First-principles data

Formula & Symmetry & Case & Functional & Remark & Result & measured \\
\hline
GaB2P3 & P3m1, trigonal & - & DFT-PBEsol & - & compression modulus 123 GPa & - \\
TiNbMoZn & P4mm, tetragonal & - & DFT-HSE06 & - & atomic volume 16.0 Å^3/atom & - \\
BaTlS6I & P-6m2, hexagonal & - & DFT-PBEsol & without LO-TO splitting & highest-frequency Γ mode without LO–TO splitting 622 cm⁻¹ & - \\
Ag2HgSiS2Se2 & C2 & - & PET-OMat-S (machine-learned potential) & without LO-TO splitting & highest-frequency Γ mode without LO–TO splitting 472 cm⁻¹ & - \\
ZrTaC & R3m, rhombohedral & using the TiTaC cell parameters & DFT-r2SCAN & - & average DOS within approximately ±0.2 eV of the Fermi level 0.563 states/eV per atom; average Fermi velocity 4.544 10⁵ m/s; direction-averaged ωp 5.297 eV; Drude ħω_p (ab-plane component) 5.107 eV; intraband plasma frequency ωp (E ∥ c) 5.657 eV; ρ0λ averaged over transport directions 9.733 10⁻¹⁶ Ω m² & - \\
TaCuNi & P6_3/mmc, hexagonal & - & DFT (LDA) & - & atomic volume 12.9 Å^3/atom & - \\
hexagonal BaBr2 & - & -1.5% uniaxial strain parallel to [1-100] & DFT-PBEsol & - & static relative permittivity 12.1 & - \\
LaZrSbO6 & P312 & - & DFT-r2SCAN & - & lowest zone-centre optic mode frequency (negative when imaginary) 95.83 cm⁻¹; isotropic average of the lattice thermal conductivity tensor at 300 K 5.609 W/m-K; κ_lat ⊥ c at 300 K 5.987 W/m-K; κL,c(300 K) 4.854 W/m-K; directionally averaged lattice thermal conductivity at 300 K without isotope scattering 5.629 W/m-K & - \\
AgGaSnS4 & I-4, tetragonal & - & mBEEF & - & atomic volume 25.3 Å^3/atom & - \\
Ag2CdGeTe4 & I-42m & - & PET-MAD-S 1.6+D3(BJ) (machine-learned potential) & - & formation enthalpy -0.18 eV/atom & - \\
Rb3K3Hg3Te2Se & Imm2, orthorhombic & at 4 GPa & DFT-r2SCAN & - & lowest zone-centre optic mode frequency (negative when imaginary) 12.11 cm⁻¹; average electronic part of the relative permittivity 6.341; direction-averaged n(0) 2.518 & - \\
PbGe5 & P-4m2, tetragonal & - & DFT-r2SCAN & - & atomic volume 25.7 Å^3/atom & - \\
rhombohedral BaTiO3 & R3m & at 16 GPa & DFT-PBEsol & - & GH 144.7 GPa; Young's modulus E in the Hill approximation 363.5 GPa; elastic constant C11 440.9 GPa; elastic constant C12 151.9 GPa; elastic constant C13 152.8 GPa & BaTiO3 (P4mm) at ambient pressure: Young's modulus 110 GPa (ceramic, poled); BaTiO3 (tetragonal, P4mm) at ambient pressure: shear modulus 67 GPa (polycrystal, 293 K, isotropic average from single-crystal data) \\
rock-salt RbI & Fm-3m, cubic & - & DFT-PBEsol & - & GH 5.26 GPa; Young's modulus E in the Hill approximation 13.62 GPa; elastic constant C11 27.36 GPa; elastic constant C12 2.91 GPa; elastic constant C44 2.75 GPa; Poisson's ratio (Hill) 0.295 & shear modulus 5 GPa, Young's modulus 13 GPa (polycrystal, 298 K), C11 25.8 GPa (295 K), C12 3.7 GPa (295 K), C44 2.8 GPa (295 K), Poisson's ratio 0.31 (polycrystal, 298 K) \\
Ba3LaY3O9 & R3, rhombohedral & - & MGGAC & - & average electron effective mass 0.53 m_0 & - \\
Ti2CuAl3 & R-3m, rhombohedral & +1.5% (11-20) biaxial strain & PBEsol+DMFT & - & highest long-lived on-site d-electron moment in the paramagnetic (PM) phase 0.399 μB; largest instantaneous d-electron local moment 1.690 μB; quasiparticle mass enhancement 1/Z 1.312 & - \\
MgPtCuIn & F-43m, cubic & - & PET-OMAD-S (machine-learned potential) & without LO-TO splitting & highest-frequency Γ mode without LO–TO splitting 257 cm⁻¹ & - \\
Tl2MgF4 & I4/mmm & - & DFT-HSE06 & - & atomic volume 17.0 Å^3/atom & - \\
orthorhombic CaZrO3 & Pnma, orthorhombic & - & DFT-r2SCAN & - & formation enthalpy -3.60 eV/atom & formation enthalpy -1766.9 kJ/mol, or -3.6625 eV/atom (perovskite, 298.15 K) \\
CsCuAlF6 & C2 & - & DFT-r2SCAN & - & ρ 3.707 g/cm3; average nearest-neighbor distance 1.954 Å; unit cell dimension a 5.324 Å; lattice constant b 8.723 Å; lattice parameter c 6.513 Å; lattice parameter β (conventional cell) 91.60 ° & - \\
Al3BAs4 & Amm2, orthorhombic & - & DFT-HSE06 & - & calculated Eg 1.22 eV & - \\
RbCO3 & R-3c, rhombohedral & -3.6% (11-20) biaxial strain & DFT-PBEsol & doubtful: the result may have an error that comes from the set-up or the analysis; without LO-TO splitting & highest-frequency Γ mode without LO–TO splitting 1440 cm⁻¹ & - \\
TiPtAl & P63/mmc & +1.2% uniaxial strain along [11-20] & rev-vdW-DF2 & - & average DOS within approximately ±0.2 eV of the Fermi level 0.695 states/eV per atom & - \\
ordered SrSe0.8Te0.2 & Immm, orthorhombic & +2.4% uniaxial strain parallel to [001] & DFT-PBEsol & - & E_strain 3.230 meV per atom; applied uniaxial stress (σ > 0 for tension) 1.392 GPa & - \\